Computed values

## SSiZr [P4/nmm, No. 129]
OFR2 results
remark: the same as without the splitting, since it is a metal in OFR2
highest Γ-point phonon frequency including LO-TO splitting: 345 1/cm

## S₃Zr [P2₁/m, No. 11]
BLYP results
remark: it relaxed far from the starting structure
highest Γ-point phonon frequency including LO-TO splitting: 500 1/cm

## cubic KO₃Ta
r²SCAN+D4 results
highest Γ-point phonon frequency including LO-TO splitting: 803 1/cm

## calomel (ClHg)
HSE06+D3 results
highest Γ-point phonon frequency including LO-TO splitting: 289 1/cm

## clausthalite (PbSe)
r²SCANh results
highest Γ-point phonon frequency including LO-TO splitting: 150 1/cm
zone-centre longitudinal optic mode frequency: 150 1/cm
experiment: zone-centre LO phonon = 133 cm⁻¹ (NaCl type, 300 K)

## α-F₂HK
HSEsol results
highest Γ-point phonon frequency including LO-TO splitting: 1819 1/cm

## Co₂O₄Zn [Fd3̄m, No. 227]
DFT (r2SCAN) results
highest Γ-point phonon frequency including LO-TO splitting: 725 1/cm

## β-CrK₂O₄
r²SCAN+rVV10 results
highest Γ-point phonon frequency including LO-TO splitting: 992 1/cm

## anti-ReO3 Cu₃N
DFT-PBE results
highest Γ-point phonon frequency including LO-TO splitting: 636 1/cm
zone-centre longitudinal optic mode frequency: 636 1/cm

## inverse spinel Fe₂NiO₄ [Imma, No. 74]
r²SCAN+U results
remark: with HSE06's ε∞
highest Γ-point phonon frequency including LO-TO splitting: 707 1/cm

## Na2Ti3O7 [P21/m]
B3LYP results
highest Γ-point phonon frequency including LO-TO splitting: 955 1/cm

## pyrophanite (MnO₃Ti)
r²SCAN+rVV10 results
remark: with HSE06's ε∞
highest Γ-point phonon frequency including LO-TO splitting: 774 1/cm

## rock-salt ClK [Fm3̄m, No. 225]
r²SCAN+rVV10 results
highest Γ-point phonon frequency including LO-TO splitting: 216 1/cm
zone-centre longitudinal optic mode frequency: 216 1/cm
experiment: zone-centre LO phonon = 216 cm⁻¹

## F₆Rb₂Zr [P3̄m1, No. 164]
DFT (r2SCAN) results
highest Γ-point phonon frequency including LO-TO splitting: 583 1/cm

## CsCl-type ClTl
HSEsol results
highest Γ-point phonon frequency including LO-TO splitting: 165 1/cm
zone-centre longitudinal optic mode frequency: 165 1/cm
experiment: zone-centre LO phonon = 158 cm⁻¹ (infrared reflectivity oscillator fit)

## Be [P6₃/mmc, No. 194]
OFR2 results
remark: the same as without the splitting, since it has no polar mode
highest Γ-point phonon frequency including LO-TO splitting: 707 1/cm

## zinc-blende InSb [F-43m]
HSE06+D3 results
highest Γ-point phonon frequency including LO-TO splitting: 200 1/cm
zone-centre longitudinal optic mode frequency: 200 1/cm
experiment: zone-centre LO phonon = 197 cm⁻¹ (cubic)

## diamond cubic Si [Fd3̄m, No. 227]
hybrid DFT (HSE06) results
highest Γ-point phonon frequency including LO-TO splitting: 528 1/cm
experiment: zone-centre LO phonon = 520 cm⁻¹ (single crystal, wafer substrate, Raman)

## PtSe₂ [P3̄m1, No. 164]
B3LYP results
remark: it relaxed far from the starting structure
highest Γ-point phonon frequency including LO-TO splitting: 231 1/cm

## Ti3GeC2 [P63/mmc]
B3LYP results
remark: the same as without the splitting, since it is a metal in B3LYP
highest Γ-point phonon frequency including LO-TO splitting: 675 1/cm

## alpha-MoO3 [Pnma]
DFT (r2SCAN) results
highest Γ-point phonon frequency including LO-TO splitting: 1061 1/cm

## 2H-S₂Sn [P3̄m1, No. 164]
HSE06+D3 results
highest Γ-point phonon frequency including LO-TO splitting: 373 1/cm

## ilmenite CoO₃Ti
revPBE+D3 results
remark: D3 may have made this false
highest Γ-point phonon frequency including LO-TO splitting: 678 1/cm

## sulvanite Cu₃S₄V
PBE+D3 results
highest Γ-point phonon frequency including LO-TO splitting: 447 1/cm

## NaCl-type TeYb
r²SCAN+D4 results
remark: the same as without the splitting, since it is a metal in r²SCAN+D4
highest Γ-point phonon frequency including LO-TO splitting: 120 1/cm
experiment: zone-centre LO phonon = 145 cm⁻¹ (IR)

## LiNiPO4 [Pnma]
r²SCAN+rVV10 results
remark: with HSE06's ε∞
highest Γ-point phonon frequency including LO-TO splitting: 1182 1/cm

## NiO₄W [P2/c, No. 13]
r²SCAN+U, harmonic results
remark: with Born charges and ε∞ in PBEsol+U
highest Γ-point phonon frequency including LO-TO splitting: 898 1/cm

## rock-salt YbS [Fm-3m]
BLYP results
remark: the same as without the splitting, since it is a metal in BLYP
highest Γ-point phonon frequency including LO-TO splitting: 184 1/cm
experiment: zone-centre LO phonon = 272 cm⁻¹ (300 K)

## orthorhombic N₅Ta₃
r²SCAN0 results
highest Γ-point phonon frequency including LO-TO splitting: 1000 1/cm

## B2 ClCs
DFT-PBE results
highest Γ-point phonon frequency including LO-TO splitting: 143 1/cm
zone-centre longitudinal optic mode frequency: 143 1/cm
experiment: zone-centre LO phonon = 165 cm⁻¹ (ClCs type, infrared reflectivity oscillator fit)

## 1T-S₂Zr
PBE+D3 results
highest Γ-point phonon frequency including LO-TO splitting: 344 1/cm

## orthorhombic K₃S₄Sb
PBEsol, harmonic, on the crystal relaxed again in that results
highest Γ-point phonon frequency including LO-TO splitting: 378 1/cm